- AuCu3Sn4 (P2/m): r²SCAN N(E) within ~0.4 eV of EF 0.324 states/eV per atom
- Pt3Ni3Sb2 (P-4m2, tetragonal), neutral V_Sb defect (next to 4 Ni and 8 Pt), calculated in a cell of 32 atoms: PBEsol N(E) within ~0.4 eV of EF 0.719 states/eV per atom
- A15 niobium-germanium (Pm-3n, cubic), W_Nb defect, site fraction 1/24: r2SCAN+rVV10 (remark: doubtful) N(E) within ~0.4 eV of EF 0.895 states/eV per atom
- MnNiP (P-62m, hexagonal): LDA N(E) within ~0.4 eV of EF 0.750 states/eV per atom, spin polarization P close to the Fermi level -35.78 %, largest local magnetic moment (spin contribution) 2.037 μB
- NdRh2Si2 (I4/mmm, tetragonal), neutral V_Si defect, calculated in a cell of 25 atoms: PBEsol N(E) within ~0.4 eV of EF 0.471 states/eV per atom
- Ta3WC2 (P3m1, trigonal): PBEsol N(E) within ~0.4 eV of EF 0.317 states/eV per atom
- ordered Hf0.75Zr0.25 (Pmm2, orthorhombic), neutral Hf_Zr defect, calculated in a cell of 32 atoms: PBE N(E) within ~0.4 eV of EF 0.877 states/eV per atom
- TaNb2Co3Ge2Si (Amm2): PBE (remark: doubtful: the average over energy may be far from the value at the Fermi level itself, and can even change the other way) N(E) within ~0.4 eV of EF 0.793 states/eV per atom
- HfTiGa4 (I-4m2), In substituting for Ga (next to 6 Ga, 2 Hf and 4 Ti), 1 in 16: r2SCAN+SOC N(E) within ~0.4 eV of EF 0.336 states/eV per atom
- Ga2Al2N2AsP (Pm, monoclinic): BLYP N(E) within ~0.4 eV of EF 0.111 states/eV per atom
- Au3Ag4In5 (Cm, monoclinic): SCAN N(E) within ~0.4 eV of EF 0.279 states/eV per atom
- Zr2Ta5C7 (P-1): PBE N(E) within ~0.4 eV of EF 0.286 states/eV per atom
- TiCoSi (Pnma, orthorhombic): PBE N(E) within ~0.4 eV of EF 0.791 states/eV per atom
- Ta2SiC (P4/mmm, tetragonal): PBE N(E) within ~0.4 eV of EF 0.462 states/eV per atom, energy relative to the composition-weighted average of TaC and TaSi in their Fm-3m forms 441.7 meV atom⁻¹
- HfTiSe2Te2 (P3m1, trigonal), As_Se defect (next to 3 Hf), 25% As substitution: PBE+D3(BJ) N(E) within ~0.4 eV of EF 0.410 states/eV per atom
- cubic dititanium carbide, neutral C_i defect, calculated in a cell of 24 atoms: PW91 N(E) within ~0.4 eV of EF 0.530 states/eV per atom